Crystal	Symmetry	System	Functional	Result
Cu2InAlSe4	I-4	temperature: 300	HSE06 hybrid DFT	κL along the highest-κL direction (BTE, HSE06, 300 K) 5.13 W m-1 K-1; average lattice thermal conductivity without isotope scattering at 300 K from the Boltzmann transport equation using HSE06 4.94 W m-1 K-1; 4ph share of the total scattering rate of heat-carrying phonons at 300 K (HSE06 phonon BTE) 16.6 %; phonon MFP at 50% of cumulative κL at 300 K from the HSE06 Boltzmann transport equation 155.4 nm; lattice thermal conductivity κa at 300 K (Boltzmann transport, HSE06 hybrid functional) 4.80 W m-1 K-1; κL along b at 300 K (BTE, HSE06) 4.80 W m-1 K-1
MnFeF5	C2/c	-	r²SCAN+U	lowest optical phonon frequency at Γ 48 cm^-1